Crystal & Symmetry & System & Functional & Remark & Work function [eV] \\
\hline
(001)-oriented Pb$_2$FeLiO$_6$ surface & C2/c, monoclinic & film 8.5 angstroms in thickness & PBEsol & not the ground state & 5.3 \\
(010)-oriented Ga$_2$In$_2$La$_3$ surface & C2/m, monoclinic & film 8.3 angstroms in thickness & optB88-vdW & - & 3.3 \\
(11$\bar{2}$0)-oriented Zn$_2$Rh$_3$Sb surface & P$\bar{3}$m1, trigonal & film 4.3 angstroms in thickness & r2SCAN & - & 4.7 \\
(100)-oriented AuNb$_2$ surface & P4/nmm, tetragonal & film 5.0 angstroms in thickness & r2SCAN & - & 3.8 \\